Computed values

## Ti3V2W(PO4)6 [R3]
r2SCAN+U results
B_0: 135 GPa